Computed values

Q: What does r2SCAN ΔSCF on r2SCAN+rVV10 geometries give for a surface W atom (bonded to 10 W, and to Cl of the adsorbate; level with the adsorbate-free surface's top heavy atom; one of 4 alike) beside reacted BCl3 (split into BCl (on W) and 2 × Cl (on W)) on bare (110)-oriented tungsten surface (areal coverage of 0.88 per square nanometer) (remark: its lab check passed, but had no case like this; other products may be lower)?
A: The core-level W 4f7/2 binding energy (from the Fermi level, calibrated to one measured line) is 31.21 eV, the core-level W 4f7/2 binding-energy shift (relative to the substrate's own line) is -0.18 eV, the initial-state part of the W 4f7/2 shift (relative to the substrate's own line) is -0.02 eV and the final-state (screening) part of the W 4f7/2 shift (relative to the substrate's own line) is -0.16 eV.